Crystal; Symmetry; System; experimental value; Method; Remark; Result
delafossite AgGaO2(11-20) slab; R-3m; film thickness 6.0 Å; -; DFT-r2SCAN; -; "avg. NN distance r_NN 1.933 Å; slab thickness d between the centres of the outermost atoms 4.647 Å; minimum nearest-neighbour distance 1.838 Å"
Se2Sn3Te; P-3m1; chlorine substitutional on tellurium, 1-in-4 replacement; -; DFT (LDA); doubtful; ΔE_sub -0.34 eV
C3HfTa2; P-3m1; -; -; MACE-MPA-0 (machine-learned potential); -; "elastic stiffness coefficient c44 246.6 GPa; VRH Poisson's ratio 0.235; longitudinal acoustic velocity (polycrystalline average) 6.886 km/s; shear sound speed (polycrystalline) 4.054 km/s; Debye temperature from elastic constants 592.1 K"
B2FeNi(010) slab; Amm2; film thickness 4.4 Å; -; DFT-PBE; -; "average DOS within approximately ±0.2 eV of the Fermi level 0.753 states/eV per atom; spin polarization near the Fermi level -23.26 %; largest on-site spin moment 2.152 μB"
Nb2O5; Pmmn; -; Nb2O5 (phase not stated): band gap 3.4 eV (n-type); DFT-PBEsol; -; calculated band-gap energy 2.10 eV
Ti; Fm-3m; (110) surface, 10.0 Å film; Ti (phase not stated): mean surface energy 1.7 J/m² (high temperature, printed temperature unit doubtful); DFT-r2SCAN; doubtful: it includes the strain energy of another functional's geometry; E_surf 2.00 J/m2
CdSe3Te2Zn4(11-20) slab; R3m; film thickness 8.3 Å; -; optB88-vdW; -; conduction band minimum below the vacuum level 3.66 eV
IrRuSi4(11-20) slab; R-3m; film thickness 8.0 Å; -; DFT-PBE; -; vacuum work function 4.78 eV